Computed values

amorphous SiO2 with 4.1 OH per nm², reaction [C5H8N2]H* + RuO4 → [C5H8N2]ORuO2(OH)* at a full inhibitor layer of 1,3-dimethylimidazol-2-ylidene (bound by IMe + H* → C5H9N2*; 0.7 per nm²), 1.45 nm² cell, gas at 10 Pa
functional: transition-state theory on optB88-vdW//r2SCAN+rVV10
remark: not checked against measurements; one patch of a glass that a learned potential made; the slab has a lower form; with estimated vibrations
activation energy for reaction out of the adsorbed state from the Arrhenius equation at 250 °C: 1.01 eV
lg(k/s⁻¹) for the reaction starting from the adsorbed state, 250 °C: 1.9
log10 of the backward rate constant (s⁻¹) at 250 °C: -6.3
base-10 logarithm of the reactive sticking coefficient, 250 °C: -8.2